Simulation summary

| Compound | System | Theory | Result |
|---|---|---|---|
| first transition state in the aqueous oxidation of the Si-Sb bond of Si(OH)3-SbH2 (a cluster model of antimony-doped silicon) by H2O2 | 3 further explicit waters, etchant at 1 mol/L, multistep oxidation; at this point: Si-O forms and H transfer | ωB97M-V/SMD//B3LYP-D4 | Si-Sb Wiberg bond order (bond to the leaving group) 0.85; intrinsic atomic orbital charge on the central Si 1.52 e; intrinsic atomic orbital charge on the leaving Sb 0.07 e; Si-O Wiberg bond order (forming bond) 0.37 |
| intermediate in the aqueous cleavage of the Si-Sb bond of SiH2(OH)-SbH2 (a cluster model of antimony-doped silicon) by HF with H3O⁺ | 3 further explicit waters, etchant at 1 mol/L, its parts already together, associative path; at this point: adduct | ωB97M-V/SMD//B3LYP-D4 | Si-Sb Wiberg bond order (bond to the leaving group) 0.94; intrinsic atomic orbital charge on the central Si 0.94 e; intrinsic atomic orbital charge on the leaving Sb 0.12 e; Si-F Wiberg bond order (new bond) 0.33 |